Simulation summary

## CaAu2Zn5 in #71, neutral interstitial nitrogen atom (N_i), 24 atoms per supercell, pure elements as reference
PET-OMat-S (machine-learned potential) results
remark: doubtful
defect formation enthalpy ΔH_f: 0.77 eV

## Mg4Pt5Sn6 in #8, neutral magnesium vacancy (V_Mg) (site 4 of 4), 45 atoms per supercell, pure elements as reference
PET-MAD-S 1.6 (machine-learned potential) results
defect formation enthalpy ΔH_f: 2.37 eV

## FePt2Ni in #99, neutral iron vacancy (V_Fe), 32 atoms per supercell, pure elements as reference
DFT (PBEsol) results
defect formation enthalpy ΔH_f: 1.93 eV

## La5Cu4P4O4Cl2 in #139, neutral phosphorus-on-chlorine antisite (P_Cl), 38 atoms per supercell, pure elements as reference
HSE06 hybrid DFT results
remark: doubtful: it includes the strain energy of another functional's geometry
defect formation enthalpy ΔH_f: 6.34 eV

## Cs2Au2SnS4 in #70, neutral interstitial hydrogen atom (H_i), 36 atoms per supercell, pure elements as reference
DFT-LDA results
remark: doubtful: it includes the strain energy of another functional's geometry
defect formation enthalpy ΔH_f: 0.69 eV

## PtCuAl2 in #225, neutral platinum-on-copper antisite (Pt_Cu), 32 atoms per supercell, pure elements as reference
DFT-LDA results
remark: doubtful: it includes the strain energy of another functional's geometry
defect formation enthalpy ΔH_f: -1.30 eV

## ordered In0.4Al0.6As in #8, neutral indium-on-aluminum antisite (In_Al) (site 3 of 3), 30 atoms per supercell, pure elements as reference
PET-OMat-S (machine-learned potential) results
defect formation enthalpy ΔH_f: 0.53 eV

## WRu2Pt in #123, neutral ruthenium-on-platinum antisite (Ru_Pt), 32 atoms per supercell, pure elements as reference
r2SCAN-L results
remark: doubtful: it includes the strain energy of another functional's geometry
defect formation enthalpy ΔH_f: 0.39 eV

## Li2SiO3 in #36, neutral oxygen vacancy (V_O) (4-fold site), 36 atoms per supercell, pure elements as reference
MACE-MPA-0 (machine-learned potential) results
defect formation enthalpy ΔH_f: 5.92 eV

## RbKMg2Bi2 in P4mm, neutral potassium on the rubidium site, 24-atom cell, from the pure elements
DFT (PBEsol) results
defect formation enthalpy ΔH_f: -0.01 eV

## ordered CdSe0.5Te0.5 in #8, neutral tellurium vacancy (V_Te) (site 2 of 2), 32 atoms per supercell, pure elements as reference
r2SCAN+SOC results
remark: doubtful: it includes the strain energy of another functional's geometry
defect formation enthalpy ΔH_f: 2.59 eV

## CoPtNiSi3 in #160, neutral platinum vacancy (V_Pt), 24 atoms per supercell, pure elements as reference
DFT (PBEsol) results
defect formation enthalpy ΔH_f: 1.95 eV